Formula & Symmetry & System & Theory & Remark & Result \\
\hline
Li2CaHfF8 & I-4, no. 82 & point defect Se_F (next to 1 Hf and 1 Li), sublattice concentration 1/32 & PBEsol & - & substitution energy 6.9 eV \\
TaPt14Cu & P4/mmm, no. 123 & - & HSE12 & - & density of states within about 0.4 eV of the Fermi level 0.633 states/eV per atom \\
chalcopyrite CuInS2 & I-42d, no. 122 & point defect Cr_In, sublattice concentration 1/8 & r²SCAN & - & substitution energy 0.3 eV \\
RhNiP & P4/nmm, no. 129 & point defect Al_Ni, sublattice concentration 1/8 & r²SCAN & - & lattice constant a 3.503 Å; lattice constant c 5.906 Å; mean distance from the doped site to its 12 nearest neighbours 2.542 Å; change in volume per atom 1.949 % \\
YbCr2Si2 & I4/mmm, no. 139 & - & PBEsol & - & net moment 0.1 μB/atom \\
Rb3NbSe3Te & R3m, no. 160 & point defect Nb_Te⁰, supercell size: 32 atoms & HSE06 & - & computed widest gap near the Fermi level 1.460 eV; computed gap between filled and empty levels 1.460 eV; net spin moment of the cell 5 μB; largest spin moment on one atom 2.771 μB \\
ZrHf2S & Cmcm & - & r²SCAN & - & lattice constant a 3.586 Å; lattice constant b 10.10 Å; lattice constant c 8.394 Å; density 10.49 g/cm³; mean distance to the nearest neighbour 2.679 Å; mean distance from S to its 9 nearest neighbours 2.747 Å \\
LiMgLa2Rh2Si4 & C222, no. 21 & - & PBEsol & doubtful: it relaxed to a cell whose proportions differ from the given one's by over 8% & density of states within about 0.4 eV of the Fermi level 0.613 states/eV per atom; shear modulus (Hill average) 53.18 GPa; Young's modulus (Hill average) 137.2 GPa; highest zone-centre vibration of the computed cell 470.3 cm⁻¹; energy of mixing from MgLaRhSi2 and LiLaRhSi2 in the I-4m2 structure 12.37 meV/atom; Poisson's ratio (Hill average) 0.290 \\
GdAu2In & Fm-3m & (110) surface, 9.8 Å film & HSE06 & doubtful: it includes the strain energy of another functional's geometry & surface energy 1.0 J/m2 \\
Ta7Nb & I4/mmm & Zr substituting for Ta (site 1 of 3), 7.14% Zr & r2SCAN+rVV10+SOC & - & density of states within about 0.4 eV of the Fermi level 1.335 states/eV per atom \\
La2VAsO8 & I-4m2, no. 119 & - & r²SCAN & - & volume 15 Å³/atom \\
UTcC2 & Pnma & (001) surface, 5.5 Å film & r2SCAN+SOC & - & work function 4.8 eV \\
BeAg2SnS4 & I-4, no. 82 & vanadium at the Sn position, sublattice concentration 1/4 & DD-RSH-CAM & doubtful & computed widest gap near the Fermi level 1.873 eV \\
SrCa4S5 (010) surface & C2/m, no. 12 & slab thickness = 8.1 Å & HSE06 & - & computed band gap 3.3 eV \\
Pt3Sn4 & R-3m & - & PBEsol & - & elastic constant C33 231.6 GPa; elastic constant C44 38.88 GPa; Poisson's ratio (Hill average) 0.360 \\
V4MoPt5 & P4/mmm, no. 123 & point defect Au_Pt (site 2 of 3), with 10% gold & SCAN+rVV10 & - & density of states within about 0.4 eV of the Fermi level 0.659 states/eV per atom \\